Calculated properties

crystal  case  method  mean length of the stretching bonds [Å]  Cartesian force constant between the bond's two atoms (along the bond) [eV/Å²]
(101) surface of α-cristobalite SiO2 with 4.9 Q³ silanols/nm²  band of the O-H stretch of OH bonded to Hf (the 3rd highest in wavenumber of 3 such; one mode per cell) at the reacting site before the step Hf-O-H* + SiH(NMe2)3 → Hf-O-SiH(NMe2)2* + HNMe2 (earlier: HfCl4 binds at O-H and loses Cl as HCl, then H2O replaces the grafted group's Cl with OH, releasing HCl (three times)), 1.6 nm² cell  r2SCAN+rVV10  0.962  49.6